At the DFT (r2SCAN) level, a TlCrGeSeS3(0 0 1) slab (P2_1/m) shows a surface formation energy of 0.1 J m-2.

According to r2SCAN+rVV10, HgIn2Se2S2 (F-43m) has a bulk modulus B_0 of 68 GPa.

At the hybrid DFT (HSE06) level, double perovskite LiBa2ReO6 shows a calculated minimum direct band gap of 3.30 eV.

At the DFT (r2SCAN) level, KNaUSiO6 (P42/m) shows a net magnetization of 0.0 μB/atom.

According to DFT (r2SCAN), HfGaSn (Cmcm) (no spin) has a D_calc of 10.07 g/cc, a cohesion energy of 4.43 eV per atom and a density of states at the Fermi level of 0.492 per eV per atom.

At the r2SCAN+rVV10 level, BaAuC8 (C2/m) shows a V/N of 13 Å³/atom.

At the the study of doping limits (r2SCAN, against HSE06's band edges) level, Cu7InAl6O14 (R-3) shows a lowest Fermi level attainable by p-type doping, referenced to the VBM of -0.51 eV and an n-type pinning energy below the CBM of 2.37 eV.

At the DFT (r2SCAN) level, Sc4Hf3Zr2C6N2HF (R3m) shows a V/N of 12 Å³/atom.

According to DFT (r2SCAN), Mn4AlB5 (Cmcm) has a bulk modulus B_0 of 161 GPa.

According to DFT (r2SCAN), AgCuCdGaS4 (I-4) has a formation enthalpy of -0.5 eV per atom.

At the r2SCAN+rVV10 level, Sc29S35 (R-3) shows a shear modulus G of 41 GPa and an E-modulus of 102 GPa.

At the optB86b-vdW level, lead monoselenide (PbSe) (Cmcm) shows a D_calc of 8.32 g/cc and a decomposition energy (negative if stable) of 43 meV atom⁻¹. In the lab, PbSe (Fm-3m) shows a density of 8.1 g/cm³ (300 K).

According to r2SCAN+rVV10, Ba3GaN3 (P6_3/m) has a D_calc of 5.54 g/cc, a decomposition energy (negative if stable) of -11 meV atom⁻¹ and a cohesion energy of 4.20 eV per atom.

According to r2SCAN+U, FeMo(BO3)2 (R-3) has a shear modulus G of 95 GPa and an E-modulus of 245 GPa.

According to DFT (r2SCAN), BeNb4S4 (I4/mcm) (no spin) has a V/N of 26 Å³/atom.

At the DFT (r2SCAN) level, discandium trisulfide (Sc2S3) (C2/m) shows a formation enthalpy of -2.1 eV per atom. Experimentally, Sc2S3 (Fddd) has a formation enthalpy of -1171.5 kJ/mol, or -2.4284 eV/atom (298 K).

At the the study of doping limits (r2SCAN, against HSE06's band edges) level, Hg5Ga2Se8 (P-4) shows a lowest Fermi level attainable by p-type doping, referenced to the VBM of 0.79 eV and an n-type pinning energy below the CBM of -0.12 eV.

According to DFT (r2SCAN), Ta (P4132) has a bulk modulus B_0 of 196 GPa. As measured, Ta (bcc, Im-3m) has a bulk modulus of 196 GPa.

According to DFT (r2SCAN), Sr12Bi11Cu12CmS36 (Pm) (remark: the magnetic order is undecided) has a highest magnetic moment on any atom of 6.66 μ_B, a μ_0M_s of 0.05 T and a ferromagnetic stabilization energy relative to the lowest competing magnetic order of 0.0 meV per magnetic atom.

According to DFT (r2SCAN), Pb2YSbO6 (R3) has a net magnetization of 0.0 μB/atom.

According to DFT (r2SCAN), Pt2InSb (P-6m2) has a bulk modulus B_0 of 141 GPa.

According to DFT (r2SCAN), BaSrLuSi2O2S4F3 (P-4m2) has a D_calc of 3.69 g/cc, a decomposition energy (negative if stable) of 175 meV atom⁻¹ and a cohesion energy of 5.33 eV per atom.

According to DFT (r2SCAN), KV10S4 (P4/mmm) has a highest magnetic moment on any atom of 0.98 μ_B, a μ_0M_s of 0.00 T, a Fermi-level spin polarization magnitude of 0.00 % and a ferromagnetic stabilization energy relative to the lowest competing magnetic order of -14 meV per magnetic atom.

At the DFT (r2SCAN) level, a dilute O solute in Sc5Ti4N7 (R-3m) shows a N-site substitutional solution enthalpy of O of -7.28 eV, an enthalpy of solution of O substituting for N at the solubility limit of -0.27 eV and an O_N defect relaxation volume ΔV_rel of -1.3 Å3.

At the DFT (r2SCAN) level, SrBeSi (P6_3/mmc) shows a V/N of 22 Å³/atom.

According to DFT (r2SCAN), YHfN2 (P4/mmm) has a bulk modulus B_0 of 219 GPa.

According to DFT (r2SCAN), paramontroseite vanadium(IV) oxide has a highest magnetic moment on any atom of 0.79 μ_B, a μ_0M_s of 0.36 T and a ferromagnetic stabilization energy relative to the lowest competing magnetic order of 9.3 meV per magnetic atom.

According to DFT (r2SCAN), Ta6Au5C4 (R-3m) has a bulk modulus B_0 of 213 GPa.

At the DFT (r2SCAN) level, HfNb2C3 (P63/mmc) shows a V/N of 12 Å³/atom.

At the r2SCAN+rVV10 level, Zn4ScTe6 (C2/m) shows a D_calc of 5.61 g/cc and a cohesion energy of 3.02 eV per atom.

According to DFT (r2SCAN), La2ScRh4Al (I4/mmm) has a D_calc of 8.56 g/cc, a decomposition energy (negative if stable) of 232 meV atom⁻¹, a cohesion energy of 5.41 eV per atom and a density of states at the Fermi level of 0.54 per eV per atom.

At the DFT (r2SCAN) level, Zn4Be3Si3O13 (P-43n) shows a bulk modulus B_0 of 145 GPa.